{"compound": "Ta3NbW5", "space_group": "#44", "method": "r2SCAN-L", "remark": "doubtful: it includes the strain energy of another functional's geometry", "energy of mixing from Nb4W5 and Ta4W5 in the I4/mmm structure [meV/atom]": 0.228}